Calculated properties

Crystal; Space group; System; Method; Remark; Result
ZnHg5Te6; P31m, #157; -; PET-OMAD-S (machine-learned potential); -; "G_VRH 13.47 GPa; Young's modulus (Voigt–Reuss–Hill average) 36.61 GPa; elastic modulus C11 61.20 GPa; elastic modulus C12 37.63 GPa; elastic modulus C13 28.92 GPa; elastic modulus C33 76.28 GPa"
La2ScAlO6; R-3, #148; -2% biaxial strain in the (0001) plane; DFT-PBEsol; -; CBM effective mass 1.21 m_0
InAlNSb; P3m1; +1% uniaxial strain along [0001]; PET-OMat-S (machine-learned potential); -; volume 22.3 Å^3/atom
ZrSnTe4; -; sheet, -2% biaxial strain in its plane; DFT-PBEsol; doubtful; electronic density of states near the Fermi level (within about 0.2 eV) 0.360 states/eV per atom
WMoN2; Pmm2, #25; +2% biaxial strain in the (010) plane, other dimensions held; DFT-PBE; -; "average nearest-neighbour interatomic distance 2.200 angstrom; min. Mo–1NN distance 2.217 angstrom; longest Mo–neighbour distance in the first coordination sphere 2.274 angstrom"
TaNbW2; C2/m, #12; C2/m order with 67% unlike pairs; WC; -; electronic density of states near the Fermi level (within about 0.4 eV) 0.659 states/eV per atom
Hf2Se3Te; P21/m, #11; -; PBE+D3(BJ); -; volume 25.5 Å^3/atom
W2MoC2Si; Amm2, #38; +6.75% shear strain between [001] and [010]; vdW-DF-cx; -; electronic density of states near the Fermi level (within about 0.2 eV) 0.441 states/eV per atom